DFT results

Formula	Symmetry	System	Functional	Remark	Electron work function [eV]
(010)-oriented Pt5AgZn6 surface	Cmmm	6.0 Å thin film	WC	doubtful	4.69